[r²SCAN with HSE06 band edges] KNa2O9P3 [P-1], fluorine dopant on an oxygen site (FO), site 2i at 0.39 0.11 0.23: E(-/+) - E_VBM = 4.52 eV, E_CBM - E(-/+) = 2.64 eV
[r²SCAN] Ni3PdSi4 [Pmm2], (0 1 0) surface, PdSi-terminated, with NiSi beneath: workfunction = 4.76 eV